At the r2SCAN+U level, SrMnO2 (space group Pnma) shows a net magnetic moment μ of 0.0 Bohr magnetons per atom.

At the r2SCAN meta-GGA level, Ti2GaB2 (space group P-6m2) shows a rigidity modulus of 138.8 GPa and a modulus of elasticity in tension of 327 GPa.

According to r2SCAN+rVV10, BaYAuTeSe2 (space group Cmcm) has a theoretical density of 6.80 g/cm³, a formation energy ΔE_cp relative to the most competing phases of 96 meV atom⁻¹ and a cohesive energy of the solid of 4.67 eV per atom.

At the r2SCAN meta-GGA level, CoGa6O (space group P-1) shows a formation energy from the elements of -0.5 eV per atom.

According to r2SCAN+rVV10, Ni5As4 (space group Pmn2_1) has a cell volume per atom of 14 Å^3/atom.

At the r2SCAN+rVV10 level, Ti2SeS2 (space group P-1) shows a formation energy from the elements of -1.6 eV per atom.

According to HSE06 hybrid DFT, GaAl2V3O12 (space group C2) has a Young's modulus E from the HSE06 hybrid functional of 40 GPa, a rigidity modulus of 19 GPa, a bulk modulus of elasticity of 14 GPa and a modulus of rigidity for the most compliant shear plane and direction of 12.1 GPa.

At the r2SCAN meta-GGA level, BaGdO (space group P4/mmm) shows a formation energy from the elements of -2.0 eV per atom.

At the PBEsol+DMFT at 600 K with a fixed double counting, paramagnetic level, TiAg4 (space group I4/m) (double counting: fixed, bands: pbesol, kelvin: 600) shows a DMFT gap in the paramagnetic phase of 0.0 eV, a DMFT mass enhancement of 1.52, an electronic specific heat coefficient γ per formula unit from dynamical mean-field theory of 12.3 mJ/(mol K²), a maximum persistent local moment μ_loc (one Cartesian component, paramagnetic DMFT) of 0.58 μB and a largest equal-time local moment ⟨m_z²⟩^(1/2) from dynamical mean-field theory (DMFT) of 1.80 μB.

According to the RPA on the spins' coupling (on r2SCAN+U's orbitals), Fe7Si3O10(OH)8 (space group P1) has an E_AFM − E_FM (RPA) of -25 meV per magnetic atom.

According to anisotropic Eliashberg theory in PBEsol, L12 Ni3Ge (space group Pm-3m) has an anisotropic Eliashberg T_c of 0.0 K.

According to r2SCAN meta-GGA, the (110) facet of MoMn (space group Pm-3m) has an E_vac − E_F of 4.4 eV.